NaCa2AtO6 (P21/c) by r2SCAN -> calculated minimum direct band gap 2.13 eV, calculated Eg^SOC 2.06 eV, calculated SOC-corrected minimum direct gap 2.17 eV